Formula & System & Functional & Remark & Initial-state contribution to the Zn 1s binding energy shift from the average over Zn atoms in the defect-free film [eV] & Zn 1s binding energy shift without final-state effects, relative to the same atom in the absence of the defect [eV] \\
\hline
non-crystalline InGaZnO$_{4}$ & Zn atom (bonded to 5 O; to 4 O without the defect; 3.47 Å from the defect) at interstitial H (charge -1; as H on metal; nearest metals Ga at 1.7 Å, Zn at 1.8 Å, Ga at 2.9 Å, Zn at 2.9 Å and Ga at 3.2 Å) & r2SCAN & not checked against measurements; a learned potential made the glass; usually not the lowest form at this charge; without the cell's charged background, about 0.2 eV higher per unit of positive charge; with the core hole its sign may differ & 0.06 & -0.39 \\